DFT results

We ran PBEsol on monoclinic HfLi2Au2Hg (Cm, No. 8) and found that its average distance between Au and its 10 nearest neighbours is 2.858 angstrom and its average distance between Li and its 10 nearest neighbours is 2.854 angstrom.

We ran r²SCAN on PdAu3Al4 (Cc) and found that its average distance between Au and its 10 nearest neighbours is 2.794 angstrom and its average distance between Pd and its 10 nearest neighbours is 2.762 angstrom.